## rutile SnO<sub>2</sub>, complex formed by an In atom occupying a Sn lattice site and an In atom occupying a Sn lattice site, charge +1, spin 3/2, about C1 symmetry, nucleus: In with 6 O at 2.06 to 2.29 Å, part of the defect, 2.22 Å from the atom with the most spin
HSE results
remark: a lower, rearranged state exists; a state with opposed spins is lower; the ground state is unsure; the isotropic part lacks core polarization
isotropic ¹¹⁵In hyperfine coupling a: -39.7 MHz
axial ¹¹⁵In hyperfine coupling b (A∥ = a + 2b): -0.62 MHz

## zinc-blende InP (F-43m), In on P's site, charge -1, spin 1/2, about Cs symmetry, nucleus: In with 4 In at 2.63 to 2.79 Å, part of the defect and with the most spin
HSE results
remark: the isotropic part lacks core polarization
isotropic ¹¹⁵In hyperfine coupling a: -135 MHz
axial ¹¹⁵In hyperfine coupling b (A∥ = a + 2b): 139 MHz

## c-In<sub>2</sub>O<sub>3</sub>, Os atom occupying an In lattice site, charge +2, spin 3/2, on the In site with 6 O at a mean 2.18 Å, about S6 symmetry, nucleus: In with 6 O at 2.10 to 2.33 Å, 3.37 Å from the atom with the most spin, mean of 6 alike
HSE results
remark: the isotropic part lacks core polarization
isotropic ¹¹⁵In hyperfine coupling a: 55.1 MHz
axial ¹¹⁵In hyperfine coupling b (A∥ = a + 2b): 2.83 MHz

## InGaZnO4 (P2/m), N on O's site next to N on O's site, Ga and Zn ordered in rows, charge +2, spin 1, on the O site with 2 Ga and 2 Zn at a mean 1.99 Å and the O site with 3 In and 1 Zn at a mean 2.12 Å, about C1 symmetry, nucleus: In with 5 O at 2.08 to 2.31 Å and 1 N at 2.22 Å, 2.22 Å from the atom with the most spin
HSE results
remark: the ground state is unsure; the isotropic part lacks core polarization
isotropic ¹¹⁵In hyperfine coupling a: 210 MHz
axial ¹¹⁵In hyperfine coupling b (A∥ = a + 2b): 13.7 MHz